{"formula": "β-Ga2O3", "sg": "C2/m", "case": "Hf_Ga-S_O", "xc": "HSE06", "remark": "Hf_Ga–S_O(+5) may not be converged; the host may rearrange around Hf_Ga–S_O(+5)", "(5+/3+) charge transition level above the VBM [eV]": 0.91, "(5+/3+) charge transition level below the CBM [eV]": 3.28}
{"formula": "Zn3Se2S", "sg": "Cc", "case": "Cr_Zn defect, on the 4a site, fractional coordinates 0.02, 0.42, 0.01", "xc": "r²SCAN with HSE06 band edges", "(2+/+) charge transition level above the VBM [eV]": 0.05, "(2+/+) charge transition level below the CBM [eV]": 2.62, "(+/0) charge transition level above the VBM [eV]": 0.91, "(+/0) charge transition level below the CBM [eV]": 1.76, "(0/−) charge transition level above the VBM [eV]": 2.18, "(0/−) charge transition level below the CBM [eV]": 0.49}
{"formula": "MgGa4O7", "sg": "C2/c", "case": "Si_Ga defect, 8f lattice site located at 0.15, 0.08, 0.83", "xc": "DD-RSH-CAM", "remark": "further charges may be stable", "(+/−) charge transition level above the VBM [eV]": 6.40, "(+/−) charge transition level below the CBM [eV]": 0.09}
{"formula": "BaGe2P2", "sg": "P42mc", "case": "O on P's site", "xc": "HSE06", "(+/−) charge transition level above the VBM [eV]": 0.98, "(+/−) charge transition level below the CBM [eV]": 0.27}
{"formula": "ordered Mg0.75Cd0.25Te", "sg": "P-4m2", "case": "Cd_Te defect, Wyckoff site 2g, x = 0, y = 0.5, z = 0.63", "xc": "r²SCAN+rVV10 with HSE06 band edges", "(2+/+) charge transition level above the VBM [eV]": 1.26, "(2+/+) charge transition level below the CBM [eV]": 1.51, "(+/0) charge transition level above the VBM [eV]": 1.38, "(+/0) charge transition level below the CBM [eV]": 1.39, "(0/−) charge transition level above the VBM [eV]": 2.28, "(0/−) charge transition level below the CBM [eV]": 0.49}
{"formula": "Be2SnGeAs4", "sg": "I-4", "case": "interstitial H", "xc": "r²SCAN with HSE06 band edges", "(+/−) charge transition level above the VBM [eV]": 0.84, "(+/−) charge transition level below the CBM [eV]": 0.46}
{"formula": "BaMg5As4", "sg": "P-3m1", "case": "As vacancy, site 2d at 1/3 2/3 0.39", "xc": "DD-RSH-CAM", "remark": "further charges may be stable", "(3+/2+) charge transition level above the VBM [eV]": 0.18, "(3+/2+) charge transition level below the CBM [eV]": 1.30, "(2+/+) charge transition level above the VBM [eV]": 0.37, "(2+/+) charge transition level below the CBM [eV]": 1.12, "(+/0) charge transition level above the VBM [eV]": 1.47, "(+/0) charge transition level below the CBM [eV]": 0.02}
{"formula": "Ba3(BO3)As", "sg": "P63/mmc", "case": "Be_B defect", "xc": "r²SCAN with HSE06 band edges", "(0/−) charge transition level above the VBM [eV]": 0.05, "(0/−) charge transition level below the CBM [eV]": 2.25}
{"formula": "h-BN", "case": "C_N-C_N", "xc": "r²SCAN", "(+/0) charge transition level above the VBM [eV]": 0.06, "(0/−) charge transition level above the VBM [eV]": 1.59, "(−/2−) charge transition level above the VBM [eV]": 3.32}
{"formula": "Ba2InGaO5", "sg": "Imma", "case": "K_Ba defect", "xc": "DD-RSH-CAM", "remark": "further charges may be stable", "(+/0) charge transition level above the VBM [eV]": 0.50, "(+/0) charge transition level below the CBM [eV]": 3.62, "(0/−) charge transition level above the VBM [eV]": 0.83, "(0/−) charge transition level below the CBM [eV]": 3.30}
{"formula": "kyanite-type Al2GeO5", "case": "Mg_Al defect, site multiplicity 2, Wyckoff letter i, coordinates 0.45, 0.71, 0.7", "xc": "r²SCAN with HSE06 band edges", "remark": "further charges may be stable", "(0/−) charge transition level above the VBM [eV]": 1.31, "(0/−) charge transition level below the CBM [eV]": 4.72}
{"formula": "Cu2CdSiTe2S2", "sg": "Fmm2", "case": "Tb_Cd defect", "xc": "r²SCAN with HSE06 band edges", "remark": "4f levels left out", "(+/0) charge transition level above the VBM [eV]": 1.15, "(+/0) charge transition level below the CBM [eV]": 0.02}